Task: estimate the ωB97X-D3(BJ) result for gaseous GaH2I⁺ (doublet, cation of: dihydridoiodogallium).
Answer: harmonic vibrational wavenumber (mode 1 of 6, in increasing order) 169 cm⁻¹, harmonic vibrational wavenumber (mode 2 of 6, in increasing order) 337 cm⁻¹, harmonic vibrational wavenumber (mode 3 of 6, in increasing order) 618 cm⁻¹, harmonic vibrational wavenumber (mode 4 of 6, in increasing order) 676 cm⁻¹, harmonic vibrational wavenumber (mode 5 of 6, in increasing order) 2122 cm⁻¹ and harmonic vibrational wavenumber (mode 6 of 6, in increasing order) 2168 cm⁻¹

Q: What does DFT-r2SCAN give for an O vacancy near the interface of HfO2/SiO2 on Si0.75Ge0.25(001) strained to Si (2.6 Å into the amorphous SiO2 from interface 1, the upper (001) face of Si0.75Ge0.25 against SiO2, total charge +1, reaction: among the atoms of Si-H-Si, a step that breaks Si-H and forms O-H) (remark: one path at one site in one model; a more direct path may be much lower; not checked against measurements)?
A: The ΔE‡ (forward) is 2.52 eV and the Ea,rev is 1.34 eV.

Q: What does rev-vdW-DF2 give for the band of the O-H stretch of OH bonded to two Al (the highest in wavenumber of 3 such; one mode per cell) on amorphous Al2O3 slab bearing 7.2 OH per square nanometer of surface (cell area 1.1 nm²) (remark: not checked against measurements; one small patch, and a learned potential made the glass)?
A: The out-of-plane IR intensity per cell is 27 km/mol.

Task: estimate the RPBE//rev-vdW-DF2 result for the reaction I2* → 2 I* on Si-terminated NbSi2(10-12) (remark: not checked against measurements).
Answer: reaction energy at infinite separation of the adsorbed species -2.22 eV

Q: What does DFT-HSE06 give for a Ga vacancy with added 2 H near the interface of amorphous SiO2 on amorphous InGaZnO4 (model 2) (2.4 Å into the amorphous InGaZnO4 from interface 1) (remark: one site in one model; the defect moves or rebonds away from this site)?
A: The net spin magnetic moment in charge state +2 is 1 μB and the largest Hirshfeld-projected spin on any one atom, an O atom, charge state +2 is 0.51 μB.

Q: What does r2SCAN-D4//ωB97X-D3(BJ) give for the gas-phase dissociative ionization e⁻ + ZnEt2(thf) → ZnEt2⁺ + THF + 2 e⁻ (thf: tetrahydrofuran) (remark: not checked against measurements)?
A: The thermodynamic threshold (T = 0 K) is 8.14 eV.

Task: estimate the HSE06-D3(BJ)//r2SCAN+rVV10 result for the reaction H* + H* → H2(g) (recombinative desorption) at neighbouring atoms of two dimers in one row (Si-H and Si-H) on H-covered Si(001)-2×1, with one As atom as the first atom's partner in its dimer (no H on As, 2.36 nm² cell) (remark: r2SCAN+rVV10 missed its lab check on barriers).
Answer: ΔE‡ 2.32 eV, backward barrier from the adsorbed products 0.05 eV and energetic span δE, max(Ej − Ei) with state j after state i, desorption included 2.35 eV

Task: estimate the B2GP-PLYP-D3(BJ)//ωB97X-D3(BJ) result for the gas-phase ion-pair formation e⁻ + CoCp(CO)(PH3) → Co(CO)(PH3)⁺ + Cp⁻ + e⁻ (remark: not checked against measurements).
Answer: thermodynamic threshold (T = 0 K) 8.74 eV

Task: estimate the PBEsol ΔSCF on r2SCAN+rVV10 geometries result for an F atom (bonded to W) of intact adsorbed WF6 on bare Mo(110) surface (0.89 nm⁻² coverage) (remark: its lab check passed, but had no case like this; partly dissociated, with a bond stretched by over 18%; at best metastable, as a reacted form is lower).
Answer: F 1s core-level binding energy relative to EF (calibrated against one experimental peak) 683.58 eV

Q: What does r2SCAN+rVV10//rev-vdW-DF2 give for CH3CCH* dissociation to CH2CCH* + H* on the TiN(100) surface exposing both N and Ti (remark: not checked against measurements)?
A: The reaction energy at infinite separation of the adsorbed species is -0.07 eV.

Q: What does scalar-relativistic r2SCAN give for a pair of neutral Cu and Rb atoms in vacuum (different orbitals for different spins, lowest state found)?
A: The ⟨S²⟩ value at R = 1.2 Å is 0.00, the ⟨S²⟩ value at R = 1.3 Å is 0.00, the ⟨S²⟩ value at R = 1.4 Å is 0.00, the ⟨S²⟩ value at R = 1.5 Å is 0.00, the ⟨S²⟩ value at R = 1.6 Å is 0.00 and the ⟨S²⟩ value at R = 1.8 Å is 0.00.

Task: estimate the DFT-r2SCAN result for a Ga atom (neighbours O at 1.86, 1.86, 1.87 and 1.92 Å; H at 1.99 Å; nearest metal Zn at 2.89 Å; 1.99 Å from the defect) at interstitial H (charge 0; as H on metal; nearest metals Zn at 1.7 Å, Ga at 2.0 Å, In at 2.9 Å, In at 3.0 Å and Ga at 3.2 Å) in amorphous In-Ga-Zn-O (In:Ga:Zn = 2:1:2) (remark: a learned potential made the glass; the structure isn't a minimum in HSE06; this method's Ga and In couplings were 30 to 70% too small in two measured radicals; the isotropic part lacks core polarization; this form is never the stable one in HSE06).
Answer: isotropic component of the ⁶⁹Ga hyperfine coupling tensor -116 MHz, principal hyperfine parameter Aii(⁶⁹Ga), smallest by absolute value -112 MHz, principal ⁶⁹Ga HFCC (middle in magnitude) -118 MHz and largest-magnitude principal component of the gallium-69 hyperfine interaction -119 MHz

Q: What does r2SCAN+rVV10 give for one H2O molecule in amorphous Zr2Al2O7 (at one cell's lowest site, centred 2.06 Å from the nearest atom of the undisturbed glass, closest contact H to O 1.32 Å, at rest) (remark: a learned potential made the glass; bonds of the glass change; for the intact gas, which may also react with the glass)?
A: The 7th highest harmonic normal-mode frequency of the gas species with the glass network fixed is 420 cm⁻¹, the 8th highest harmonic normal-mode frequency of the gas species with the glass network fixed is 300 cm⁻¹ and the 9th highest harmonic normal-mode frequency of the gas species with the glass network fixed is 270 cm⁻¹.

Q: What does RPBE on rescaled r2SCAN geometries give for an unsupported Ø 0.8 nm nanowire with [100] axial orientation, made of tetragonal MoSi2 (molybdenum disilicide) in I4/mmm (12 atoms per unit cell, composition Mo4Si8, T = 300 K, transport along the wire axis) (remark: not checked against measurements)?
A: The Sharvin conductance is 3.60 G₀, the Sharvin conductance per unit cross section GSh/A is 0.547 ×10¹⁵ S/m², the ratio of ballistic conductance per cross-sectional area to that of the bulk is 4.90 and the conductivity relative to bulk at the same constant relaxation time is 1.92.

Q: What does binary-encounter-Bethe (BEB) theory on Hartree-Fock orbitals with an ωB97M-V threshold give for gaseous Ta(NH2) (name: amidotantalum) (remark: not checked against measurements; its ionization threshold is unsure; Hartree-Fock's electronic state may differ from DFT's)?
A: The k_ion (Maxwellian electrons, kBT = 2 eV) is 1.5e-15 m³/s, the k_ion (Maxwellian electrons, kBT = 3 eV) is 7e-15 m³/s, the k_ion (Maxwellian electrons, kBT = 5 eV) is 2.8e-14 m³/s and the k_ion (Maxwellian electrons, kBT = 10 eV) is 9.6e-14 m³/s.

Q: What does PBEsol ΔSCF on r2SCAN+rVV10 geometries give for a Cl atom (in Cl2Si; bonded to Si; one of 2 alike) of reacted SiCl2 (turned into Cl2H2NSi (with NH2 from the slab, on Si)) on (0001) face of beta-Si3N4 bearing 6.0 NH2 and 6.0 NH species per square nanometre (0.67 nm⁻² coverage) (remark: not checked against measurements; other products may be lower)?
A: The chemical shift ΔEb of the chlorine 2p3/2 binding energy relative to chlorine bonded to silicon in SiCl2 vapour is -2.72 eV.

Q: What does r2SCAN+rVV10 give for wurtzite AlN with Zn on 12.5% of the cation sites and Zr on 12.5% of the cation sites (stress-free, one quasi-random Al36Zn6Zr6N48 cell, single domain)?
A: The clamped-ion term e33^(0) is -0.55 C m⁻², the internal-strain contribution to the piezoelectric constant e33 is 2.73 C m⁻² and the elastic constant C33 without internal-strain relaxation is 418 GPa.

Q: What does r2SCAN+rVV10 give for the reaction SiHCl(g) + H* → SiH2Cl* (insertion in a surface bond) at a surface Si atom at a step's edge on H-covered Si(001)-2×1 with unrebonded SB steps (4.73 nm² cell)?
A: The Si-Si internuclear distance across the new bond in the optimized product structure is 2.35 Å and the formed Si-H bond length in the final state (FS) is 1.48 Å.

Task: estimate the LAK on r2SCAN geometries result for an O atom (bonded to 3 In and 1 Zn at 2.04 to 2.23 Å) in amorphous In-Ga-Zn-O (In:Ga:Zn = 4:2:3) (no defects, quench #6) (remark: such values missed their lab check; a learned potential made the glass).
Answer: ¹⁷O quadrupolar coupling constant C_Q -1.15 MHz

Task: estimate the DFT-HSE06 result for zinc substituting for hafnium near the interface of amorphous HfO2 on amorphous InGaZn4O7 (5-coordinated site (all O) in amorphous HfO2, 1.0 Å away from interface 1) (remark: one site in one model; a metastable level; the glass itself may hold the carrier; this method missed its lab check; includes rebonding).
Answer: total mass-weighted displacement, 0/-1 5.4 amu^½ Å

Q: What does rev-vdW-DF2//r2SCAN+rVV10 give for the reaction HCl(g) → HCl(surface, split or whole) on initially clean AlN(10-10) with 3.2 adsorbed HCl molecules per nm² (0.93 nm² surface cell) (remark: not checked against measurements)?
A: The ΔEr averaged over coverage from 0 to this value is -3.30 eV and the mean ΔE_rxn from 2.2 nm⁻² up to this coverage is -3.00 eV.

Task: estimate the r2SCAN+SOC result for B2 RuSc in Pm-3m (r²SCAN geometry).
Answer: mean Fermi velocity vF 7.52 ×10⁵ m/s

Q: What does DFT-HSE06 give for a H interstitial neighboring a F-for-O substitution in baddeleyite (zirconia) (ground-state configuration in each charge state) (remark: the pair may not be bound; not checked against measurements)?
A: The relaxation volume in charge state +2 with the Fermi level at the valence band maximum is 1.7 Å³, the relaxation volume (charge state +2, electron reservoir at the CBM) is 0.6 Å³, the strain derivative of the defect formation energy, dE_f/dε, for biaxial tension in the (001) plane, q = +2, EF at the VBM is -10 meV/% and the formation energy strain slope, uniaxial tension ∥ [100], q = +2, EF − E_VBM = 0 is 45 meV/%.

Task: estimate the harmonic transition-state theory on r2SCAN+rVV10//rev-vdW-DF2 result for the surface step NH3* + F* → NH2* + HF* on γ-TiAl(110) terminated by Al (remark: the same calculation in rev-vdW-DF2 missed its lab check on barriers; the slab's lower magnetic state isn't used).
Answer: common logarithm of the rate constant of the back reaction in s⁻¹ per site, at 300 °C and unit coverages 7.5

Task: estimate the DFT-r2SCAN result for Mg3Au in P63/mmc.
Answer: a-axis lattice constant 4.672 Å and c-axis lattice parameter 8.469 Å
As measured, Mg3Au (P63/mmc) has a = 4.64, c = 8.46 Å (DO18).

Q: What does HSE06 + one-dimensional multiphonon theory give for a Rh-for-Si substitution in 4H-silicon carbide (at the h site of Si, total magnetic moment 1 μ_B for q = 0 and 2 μ_B for q = -1) (remark: from an extrapolated curve; other routes probably dominate; such values missed their lab check badly, and real capture can be far faster)?
A: The direct multiphonon electron capture cross-section at 300 K, charge state 0 is 1.8e-17 cm², the direct multiphonon electron capture cross-section at 150 K, charge state 0 is 1.8e-17 cm², the direct multiphonon electron capture cross-section at 450 K, charge state 0 is 2.6e-17 cm², the direct multiphonon electron capture coefficient at 300 K for the defect in charge state 0 is 3.6e-10 cm³/s and the Ea of the electron capture cross section around 300 K, defect initially in charge state 0 is 0.01 eV.

Task: estimate the optB88-vdW//rev-vdW-DF2 result for the reaction Ti(N(CH3)2)4* + H* → Ti(N(CH3)2)3* + HN(CH3)2* on Al-terminated Al3Ti(110) (remark: this method puts whole depositions too far uphill).
Answer: reaction energy at infinite separation of the adsorbed species -1.10 eV

Task: estimate the r2SCAN+rVV10 result for w-ZnO:Cd with Cd at 25% of cation sites ((0001) film, +2% biaxial strain, one Zn36Cd12O48 SQS, single-domain).
Answer: clamped-ion term e33^(0) -0.58 C m⁻², internal-strain contribution to the piezoelectric constant e33 2.39 C m⁻² and elastic constant C33 without internal-strain relaxation 253 GPa

Q: What does DFT-HSE06 give for the Zn vacancy neighboring a N-for-O substitution in monoclinic InGaZnO4 (IGZO) in P2/m (row-wise ordering of Ga and Zn, pseudo-Cs defect with charge q = -2 and electron spin S = 1/2, O lattice site with a coordination shell of 2 Ga and 2 Zn at ⟨d⟩ = 2.03 Å)?
A: The summed spin population Σρ(Ga) is -0.01 electrons, the summed spin population Σρ(In) is 0.00 electrons, the summed spin population Σρ(N) is 0.91 electrons, the summed spin population Σρ(O) is 0.10 electrons and the summed spin population Σρ(Zn) is 0.00 electrons.

Q: What does PBE0-D3(BJ)//ωB97X-D3(BJ) give for the gas-phase dissociation TaClBr → TaCl + Br (remark: not checked against measurements; includes a large, rough spin-orbit shift; a ground state's spin is unsure)?
A: The 0 K bond dissociation energy is 4.62 eV.

Task: estimate the HSE06 on r2SCAN geometries result for an In atom (bonded to 5 O at 2.14 to 2.28 Å) in amorphous In-Ga-Zn oxide (In:Ga:Zn = 2:1:3) (defect-free, quenched sample 1) (remark: such values missed their lab check, which had only other elements; a learned potential made the glass).
Answer: ¹¹⁵In quadrupolar coupling constant C_Q 234 MHz

Q: What does HSE06 on r2SCAN geometries give for a Ga atom (bonded to 4 O at 1.82 to 1.91 Å) (the higher in coupling of 2 such) in amorphous In-Ga-Zn-O (In:Ga:Zn = 1:2:1) (no defects, quench #1) (remark: such values missed their lab check; a learned potential made the glass)?
A: The ⁷¹Ga NMR quadrupolar coupling parameter C_Q is 22.1 MHz.